{"compound": "Zr2Al2O7", "space_group": "No. 12", "method": "GGA-PBEsol", "mean atomic volume [Å³/atom]": 12}